Calculated properties

crystal; space group; functional; formation energy [eV per atom]
orthorhombic In2Ga2P3Sb; #35; r2SCAN+rVV10; -0.30